compound, system, method, remark, quadrupole coupling C_Q of ¹⁷O [MHz]
amorphous Ga-Zn-O with Ga:Zn = 5:1, "O atom (bonded to 2 Ga and 1 Zn; 3.02 Å from the defect) at interstitial H (charge +1; as a hydroxyl; nearest metals Ga at 2.3 Å, Ga at 2.4 Å, Ga at 2.6 Å, Zn at 2.6 Å and Ga at 3.1 Å)", HSE06 on r2SCAN geometries, "such values missed their lab check; a learned potential made the glass; the sign means little, as η is near 1", 5.30
amorphous indium gallium zinc oxide with an atomic ratio of In:Ga:Zn = 1:3:6, "O atom (bonded to 1 Ga and 3 Zn; 3.63 Å from the defect) at interstitial H (charge -1; as a hydroxyl; nearest metals Zn at 2.3 Å, Zn at 2.4 Å, Ga at 2.6 Å, Zn at 2.6 Å and In at 3.0 Å)", LAK on r2SCAN geometries, "such values missed their lab check; a learned potential made the glass; metals trap two of the electrons, and in HSE06 such forms are almost never as stable as charge +1; includes a lasting rearrangement of the glass", 3.81
amorphous Ga-Zn oxide (Ga:Zn = 1:2), "O atom (bonded to 1 Ga and 2 Zn at 1.82 to 1.96 Å), defect-free, quenched sample 4", LAK on r2SCAN geometries, such values missed their lab check; a learned potential made the glass, 4.60
amorphous In-Ga-Zn oxide (In:Ga:Zn = 2:1:3), "O atom (bonded to 2 In and 2 Zn at 1.97 to 2.15 Å), defect-free, quenched sample 7", r2SCAN with semicore states, such values missed their lab check; a learned potential made the glass, 2.02